* aqueous cleavage of the Si-O bond of SiH(CH3)2-OSiH3 (a cluster model of a silylated oxide or low-k film) by water, direct reaction in pure water with 3 more waters included explicitly, no intermediate adduct: ωB97M-V/SMD//B3LYP-D4 (remark: this method missed its lab check) electronic energy of the reactant complex relative to the separated reactants -26.2 kJ/mol, electronic energy of the transition state relative to the separated reactants (Si-O forms, Si-O breaks and 4 H transfers) 74.1 kJ/mol, electronic energy of the product complex relative to the separated reactants -15.0 kJ/mol
* gas-phase reaction CuCp(CNMe) → CuCp + CNMe, CNMe: methyl isocyanide: PBE0-D3(BJ) (remark: this method missed its lab check) reaction entropy at 298 K and 1 bar 145 J/(mol K)
* SiO2 on Si(001) (model 3), Si atom (bonded to 3 O at 1.61 to 1.62 Å and 1 Cl at 2.03 Å; bonded to the added Cl; 3.7 Å into the amorphous SiO2 from the interface) at an O dangling bond (backed by one Si) with Cl in place of the O (charge 0; 5.5 Å into the amorphous SiO2 from the interface) in a stack: PBEsol ΔSCF on HSE06 geometries (remark: atoms' shifts narrowly missed their lab check; one small model of the interface; the frozen core made Si's shifts 12% too large in test molecules; includes this model's interface dipole) core-level Si 2p binding-energy shift (relative to the mean line inside the Si without the defect) 3.90 eV, initial-state part of the Si 2p shift (relative to the mean line inside the Si without the defect) 1.72 eV, final-state (screening) part of the Si 2p shift (relative to the mean line inside the Si without the defect) 2.18 eV
* Nb2N (space group No. 162), Ca diffusion via vacancies, replacing niobium, with a niobium-site vacancy as its partner: r2SCAN Bader charge of Ca (in the lowest state) 1.21 e, magnetic moment of Ca (in the lowest state) 0 μB, relaxation volume (in the lowest state) 0.6 Å³, shortest Ca-N distance (in the lowest state) 2.28 Å
* bare θ-TaN(0001), ending in Ta, surface Ta atom (bonded to 3 N, and to O of the adsorbate; level with the adsorbate-free surface's top heavy atom) beside reacted EtOH (split into C2H5O (on Ta) and H (on Ta)), adsorbate coverage of 1.12 per nm²: PBEsol ΔSCF on r2SCAN+rVV10 geometries (remark: its lab check passed, but had no case like this; the surface is metastable, as it has a lower form; its calibration, in a metal, may not carry over; other products may be lower) core-level Ta 4f7/2 binding energy (from the Fermi level, calibrated to one measured line) 22.85 eV
* out-diffusion of hydrogen at the (111) face of molybdenum, 15.5 H/nm² adlayer (8 per cell), initial state: weakest-bound atom at its most stable site up to 2.15 Å deep, final state: at its most stable surface site, others adsorbed throughout: r2SCAN+rVV10 on rescaled rev-vdW-DF2 geometries (remark: not checked against measurements; a lower route may have been missed) overall barrier (without zero-point energy) 0.15 eV
* baddeleyite-type HfO2, S at the O position paired with a missing O atom, charge +1, spin 1/2, on the O site with 3 Hf at a mean 2.08 Å and the O site with 3 Hf at a mean 2.08 Å, about C1 symmetry, nucleus: Hf with 7 O at 2.04 to 2.24 Å, 3.89 Å from the atom with the most spin: DD-PBE0 on HSE06 geometries net spin on the atom (in its Voronoi cell) 0.006 electrons
* the aqueous cleavage of the Si-O bond of Si(CH2CH2CF3)(CH3)2-OSiH3 (a cluster model of a silylated oxide or low-k film) by HF, 3 further explicit waters, etchant at 1 mol/L, associative path: B3LYP-D4/C-PCM (remark: this method missed its lab check) Gibbs energy rise at 25 °C (between the two points that set ωB97M-V's barrier) 118.5 kJ/mol
* graphene under 1.5% of biaxial tension: r2SCAN+rVV10 work function 4.4 eV
* gaseous Co(SiCl3)(CO)3, name: tricarbonyl(trichlorosilyl)cobalt: binary-encounter-Bethe (BEB) theory on Hartree-Fock orbitals with an ωB97M-V threshold (remark: not checked against measurements; its ionization threshold is unsure) total electron-impact ionization cross section at 10 eV 0.164 Å², total electron-impact ionization cross section at 12 eV 0.570 Å², total electron-impact ionization cross section at 15 eV 1.96 Å²
* HfO2:(Y,P) in the polar Pca2₁ phase, on 3.12% and 3.12% of cation sites respectively, zero stress, single Hf30YPO64 SQS, single domain, axis 1 ∥ long axis, axis 3 ∥ P (fluorite reference): r2SCAN (remark: not checked against measurements) elastic constant C11 336 GPa, elastic constant C22 376 GPa, elastic constant C33 374 GPa, elastic constant C23 133 GPa, elastic constant C13 106 GPa, elastic constant C12 129 GPa
* amorphous phase of In-Ga-Zn-O with 1:1:2 cation stoichiometry, In atom (with a share of the trapped electrons; neighbours O at 2.11, 2.12 and 2.39 Å; nearest metal Zn at 2.68 Å; 1.38 Å from the defect) at an O vacancy with one H 4.8 Å away (charge -1; as H on metal; the missing O was bonded to 1 In and 2 Zn; the metals nearest to the vacant site are In at 1.4 Å, Zn at 2.0 Å, Zn at 2.5 Å, Zn at 3.1 Å and Zn at 3.3 Å): r2SCAN (remark: such values missed their lab check, which had only other elements; a learned potential made the glass; metals trap two of the electrons, and in HSE06 such forms are almost never as stable as charge +1; the sign means little, as η is near 1) quadrupole coupling C_Q of ¹¹⁵In 383 MHz, field-gradient asymmetry η 0.96
* clean α-Al2O3(0001), C atom (bonded to 2 H, N and C) of intact adsorbed HNEtMe, adsorbate coverage of 0.73 per nm²: r2SCAN ΔSCF on r2SCAN+rVV10 geometries core-level C 1s binding energy (from the vacuum level of the adsorbate-free surface, calibrated to one measured line) 291.65 eV
* aqueous conversion of [Co(C2H7O7P2)(H2O)4]²⁺ (octahedral, singlet, ligand bound by 2 phosphoryl O, protonated at alcohol O and phosphoryl O ×3) to [Co(C2H7O7P2)(H2O)5]²⁺ (octahedral, singlet, ligand bound by 1 phosphoryl O, protonated at alcohol O and phosphoryl O ×3), balanced by liquid water; ligand, in any protonation state: 1-hydroxyethane-1,1-diphosphonate: ωB97M-V/SMD//B3LYP-D4 with 12 explicit outer waters and a learned potential's vibrations (remark: not checked against measurements; unsure by about 10 kJ/mol; a species may have a lower form) standard Gibbs energy change at 25 °C 11.0 kJ/mol
* aqueous scission of the Si-Si bond in SiH2-Si by HF together with H3O⁺ on the edge of a 10-atom silicon cage terminated with H, a cluster model of Si (100), 3 more waters included explicitly, 1 mol dm⁻³ etchant with its components already associated, proceeds directly with no adduct: r2SCAN-D4/SMD//B3LYP-D4 (remark: this method missed its lab check) Gibbs energy barrier at 25 °C (largest rise from the reactants or any minimum reached first) 131.5 kJ/mol, log10 of the Eyring rate per bond in s⁻¹ (25 °C, 1 mol/L of preassociated etchant) -10.2
* the transition state for diffusion of O into the W(100) surface, 1.2 O atoms/nm², between its most stable site on the surface and that up to 2.15 Å deep: rev-vdW-DF2 vibrational frequency of O in the fixed host (lower of two modes across the path) 569 cm⁻¹, vibrational frequency of O in the fixed host (higher of two modes across the path) 744 cm⁻¹
* the transition state in the aqueous oxidation of the Ge-H bond of Ge(GeH3)3-H (a cluster model of germanium) by H2O2 with HCl, 3 further explicit waters, etchant at 1 mol/L, its parts already together, one-step oxidation; at this point: Ge-O forms, H-O forms, Ge-H breaks and O-O breaks: ωB97M-V/SMD//B3LYP-D4 Ge-H Wiberg bond order (bond to the leaving group) 0.73, intrinsic atomic orbital charge on the central Ge 0.07 e, intrinsic atomic orbital charge on the leaving H 0.00 e, Ge-O Wiberg bond order (forming bond) 0.10
* Ti at the Σ9 (221)[1-10] symmetric tilt grain boundary in fcc Ir, substituting for Ir, 1.13 solute atoms per nm²: PBEsol + SOC + Landauer transport (remark: the same calculation in r2SCAN missed its lab check on pure metals' clean boundaries; may not be converged) specific resistance added to the clean boundary's 0.072 fΩ m², specific resistance 0.743 fΩ m², mean electron reflection probability 58.2 %, Landauer conductance per area 0.7829 ×10¹⁵ S/m²
* InGaZnO4 (space group No. 10), interstitial O paired with interstitial O, ordered-cation model, N↑ − N↓ equivalent to 1 μB at q = +1 and 0 μB at q = 0: DD-r2SCAN (remark: one charge is never the lowest (negative U); the pair isn't bound at some charges; such values missed their lab check) vertical emission energy if radiative (electron capture at charge +1) 0.93 eV, vertical photoionization energy (electron release from charge 0) 4.07 eV, vertical photoionization energy (hole release from charge +1) 3.15 eV
* second transition state in the aqueous cleavage of the Si-N bond of Si(OSi(OH)3)(OH)2-NHSiH3 (a cluster model of nitride with silica on it) by F⁻ with NH4⁺, 3 further explicit waters, etchant at 1 mol/L, its parts already together, associative path; at this point: H transfer: B3LYP-D4/C-PCM Si-N distance (bond to the leaving group) 1.827 Å, magnitude of the imaginary frequency 659 cm-1
* InP, Cd at the In position paired with a P antisite on the In site, charge +1, Cs symmetry, local vibrational mode: the 8th highest of 9 found about its light atoms, in a phonon gap: r2SCAN (remark: its lab check passed, but had no case like this; further local modes may be missing) harmonic wavenumber 189 cm-1
* HfZrO4 (space group No. 7), N at the O position, at an O site coordinated by 2 Hf and 1 Zr (mean distance 2.11 Å), magnetic moment 1 μB in charge state +2 and 0 μB in charge state +1, metastable configuration in charge state +1: HISS (remark: such barriers missed their lab check, and real ones can be far lower) classical capture barrier from the configuration-coordinate curves (electron capture at charge +2) 1.33 eV, Marcus capture barrier (electron capture at charge +2) 1.07 eV
* H-terminated diamond(001)-(2×1), neutral Si atom on C's site, lateral cell area of 1.01 nm²: r2SCAN+rVV10 mean length of the Si atom's bonds to the host (in the top atomic layer) 1.85 Å, mean length of the Si atom's bonds to the host (in the second atomic layer) 1.80 Å, mean length of the Si atom's bonds to the host (in the third atomic layer (between the dimer rows)) 1.76 Å, mean length of the Si atom's bonds to the host (in the fourth atomic layer (between the dimer rows)) 1.75 Å, mean length of the Si atom's bonds to the host (in the fourth atomic layer (under a dimer row)) 1.71 Å, mean length of the Si atom's bonds to the host (in the sixth atomic layer) 1.72 Å
* thermal ALD of CoAl on Al/Co-terminated CoAl(110) from Co(CH2CHCH2)(CO)3, then AlI3, then H2, doses: 10 Pa for 2 s then 100 Pa for 10 s then 100 Pa for 10 s, with 5 s purges: a mean-field microkinetic model on optB88-vdW//rev-vdW-DF2 (worse than guessing on published processes) (remark: this model missed its lab check; growth from the precursor alone may be false; the model has no sink for the precursor's carbon, so any that stays limits growth; unlimited, CVD-like growth from an endless supply of gas, off the film's composition, with solid C favoured) net Al growth per cycle (200 °C) 0.023 atoms/nm²